Calculated properties

Formula & Symmetry & System & Theory & Remark & Result \\
\hline
BaFe2P2(1 0 0) surface & I4/mmm, tetragonal & 7.6 Å thick film & revPBE & doubtful: it includes the strain energy of another functional's geometry & surface energy 1.4 J/m2 \\
NbVO5(0 1 0) surface & Cm, monoclinic & 7.4 Å thick film & r2SCAN & - & mean distance to the nearest neighbour 1.726 Å; distance between the film's outermost nuclei 6.322 Å; shortest distance between two atoms 1.594 Å \\
AgCrTe2(11-20) surface & P-3m1, trigonal & 6.3 Å thick film & HSE06 & - & largest spin moment on one atom 3.702 μB \\
TiW(0 1 0) surface & Cmmm, orthorhombic & 11.4 Å thick film & PBE & - & mean distance to the nearest neighbour 2.704 Å; distance between the film's outermost nuclei 9.210 Å; shortest distance between two atoms 2.641 Å \\
WTiTe4 & P-6m2, hexagonal & Br atom occupying a Te lattice site (next to 3 W), 1 in every 16 substituted & LDA & - & density of states within about 0.4 eV of the Fermi level 0.461 states/eV per atom \\
ZnCd3TeSe2S & Cm & - & PBE+D3 & - & hole mass (harmonic mean over directions) 0.191 m_e \\
CsCNS(1 0 0) surface & Pnma, orthorhombic & 7.9 Å thick film & PBE & - & ionization potential 5.2 eV \\
CaCdBr4 & C2/m, monoclinic & nanosheet, 1-layer-thick film & HSEsol & - & ionization potential 8.3 eV \\
SiO2 & - & slab cut parallel to the (010) plane, about 9 Å thick, with sulfur in place of the outermost oxygen & PBE & - & electron affinity 5.0 eV \\
ThCr2Si2-type BaCo2As2 & I4/mmm & (101) surface, 3.8 Å film & PBE & - & work function 4.1 eV \\
SnGe & I-4m2, tetragonal & As atom occupying a Ge lattice site, 25% As-doped, under +1.5% (001) epitaxial strain & PBEsol & - & density of states within about 0.4 eV of the Fermi level 0.325 states/eV per atom \\
Fe4MnCo2Pt & P4/mmm, tetragonal & - & PBE & - & formation energy 0.0 eV/atom \\